First-principles data

[DFT (r2SCAN)] scandium silicide (Sc2Si3) (Fdd2), (131) face: surface energy = 1.22 J/m2
[DFT (r2SCAN)] Fe-Ni compound FeNi2 (I41/amd): formation energy = -0.11 eV/atom